Simulation summary

crystal & space group & system & functional & remark & surface energy [J/m²] \\
\hline
Ag$_{4}$Zn (001) surface & C2/m, no. 12 & 9.0 Å thick film & DFT-HSE06 & doubtful: it includes the strain energy of another functional's geometry & 0.99 \\
MgHg$_{2}$ZnTe$_{4}$ (11$\bar{2}$0) surface & R3m, no. 160 & 4.5 Å thick film & DFT-PBEsol & - & 0.20 \\
ScIrBi (110) surface & F$\bar{4}$3m, no. 216 & 9.0 Å thick film & PET-OMAD-S (machine-learned potential) & - & 1.09 \\
RuPS (100) surface & P2$_{1}$/c, no. 14 & 16.0 Å thick film & DFT-r2SCAN & - & 1.29 \\